crystal, symmetry, case, theory, substitution energy [eV]
ZrNi₂Si₂, No. 139, "substitutional germanium on the nickel site, 1 out of 10", r2SCAN+rVV10, 2.14
Cr₂MnPd₉, No. 123, "substitutional zinc on the palladium site (site 3 of 4), 1 out of 36", r²SCAN, -1.01